Calculated properties

We ran DFT (LDA) on a slab model of the (001) surface of Sc₂NiAl₄Si₂ (about 9 Å thick (on the ordered crystal's own axes), with Hf for the outermost Sc) and found that its electron work function is 3.83 eV.
We ran hybrid DFT (HSE06) on the (1 1 0) surface plane of MoPt₅Cu₄ in P4/mmm (7.8 Å film) and found that its electron work function is 5.02 eV.
When the (1 1 0) surface plane of Hf₃TaRh₂ in P4/mmm (6.9 Å film) is calculated with hybrid DFT (HSE06), the electron work function is 4.16 eV.
When the (101̄0) surface plane of Pd₅Sn in R32 (5.5 Å film) is calculated with DFT (r2SCAN), the electron work function is 4.80 eV.
We ran r2SCAN+SOC on the (112̄0) surface plane of BaPdP in P6̄m2 (4.2 Å film) and found that its electron work function is 2.67 eV.
We ran rVV10 on the (1 0 0) surface plane of UPTe in I4/mmm (4.0 Å film) and found that its electron work function is 4.49 eV.
We ran DFT-PBEsol on a slab model of the (001) surface of NbV₆Mo₂ (about 9 Å thick (on the ordered crystal's own axes)) and found that its electron work function is 3.78 eV.
We ran HISS on the (101̄1) surface plane of Pt₂Ag in P3̄m1 (13.6 Å film) and found that its electron work function is 5.18 eV.